Calculated properties

## NbSe5, sheet
DFT-HSE06 results
remark: doubtful
vacuum work function: 4.24 eV

## tetragonal GeTe4Zn2 (I-42m, no. 121)
DFT-HSE06 results
CBM effective mass: 0.48 m0

## monoclinic AlBiCa2O6 (P21/c, no. 14)
DFT-PBEsol results
ΔE_f: -2.37 eV atom⁻¹

## tetragonal OsSi3Th (I4mm, no. 107), neutral vacancy on the Si sublattice (V_Si) (5-fold site), 25-atom cell
DFT-r2SCAN results
mean radial shift ⟨Δr⟩ of the defect's first neighbours (negative if inward): 0.166 Å
largest displacement of a host atom: 0.253 Å